Computed values

Ca2GeP2 in Cmc21; mBEEF; V/N: 22.9 Å³ per atom
LiLaSrSSe2 in Cmcm; hybrid DFT (HSE06); V/N: 26.0 Å³ per atom
Ca2Cu4Te3Se in Cm; hybrid DFT (HSE06); V/N: 23.2 Å³ per atom
V2CrFe in Fm-3m; DFT (r2SCAN); V/N: 11.8 Å³ per atom